Calculated properties

[PBE] Al1 Ga2 In1 Sb4 [Pmm2], 1:1 superlattice: energy of formation = -0.14 eV per atom
[PBE+D3(BJ)] Se1 Te1 Zr1, freestanding sheet: lattice constant a = 3.830 Å, mean distance to the nearest neighbour = 2.755 Å, height between the outermost atoms = 3.407 Å